First-principles data

Calculations on the 193Ir Mössbauer spectrum of PdIrBr6 (space group C2/m, monoclinic) with r2SCAN+rVV10 yield an Ir Mössbauer ΔEQ of 1.14 mm/s, an EFG tensor eigenvalue Vzz for Ir of 6.41 ×10²¹ V/m² and an asymmetry parameter of the electric field gradient at Ir of 0.98.